Simulation summary

| formula | symmetry | case | method | energy of cohesion [eV atom⁻¹] | experiment |
|---|---|---|---|---|---|
| C2H6Mg | P21/c | - | AFQMC | 3.509 | - |
| CFN | Pmmn | - | AFQMC | 4.473 | - |
| InSbSe<sub>2</sub> | R3m | - | AFQMC | 2.963 | - |
| C<sub>2</sub>H<sub>6</sub>Zn | P2<sub>1</sub>/c | - | AFQMC | 3.452 | - |
| NaHTe | P2<sub>1</sub>/m | - | AFQMC | 2.442 | - |
| LiTlO | C2/m | - | AFQMC | 3.466 | - |
| CdS | Cmcm | - | AFQMC | 2.640 | CdS (P63mc): cohesive energy = 538 kJ/mol (heats of formation) |
| SrSO | Imm2 | - | AFQMC | 4.378 | - |
| CO2 | P42/mnm | started as P42/mnm | AFQMC | 5.692 | - |
| MgRb<sub>2</sub>H<sub>4</sub> | I4/mmm | - | AFQMC | 2.129 | - |
| Sr<sub>2</sub>SI<sub>2</sub> | R-3m | - | AFQMC | 3.969 | - |
| InSbS<sub>2</sub> | R3m | - | AFQMC | 3.158 | - |